Computed values

- skutterudite Sn3Ir2S3 (R-3, #148): r²SCAN compression modulus 114 GPa
- Li4Zn(AsO4)2 (P21/c): r²SCAN+U compression modulus 57 GPa